First-principles data

At the HSE06 ΔSCF on r2SCAN geometries level, a metal with a share of the trapped electrons at an O vacancy (charge 0) in amorphous InGaZnO4 (cooled at 3 K/ps) (remark: not checked against measurements; a learned potential made the glass; some sites may ionize in a larger cell; some sites include a lasting rearrangement of the glass) shows a Zn 2p XPS binding-energy shift from the element's average in the defect-free film (mean over 11 Zn-occupied sites) of -0.11 eV, a ΔE<sub>B</sub>(Zn 2p) relative to the Zn average in the defect-free film (minimum of 11 Zn sites) of -0.51 eV, an E<sub>b</sub>(Zn 2p, highest of 11 Zn sites) − E<sub>b</sub>(Zn 2p, defect-free film mean) of 0.22 eV and a 1σ width of the Zn 2p core-level shift (CLS) distribution for the 11 sites where that species is Zn of 0.27 eV.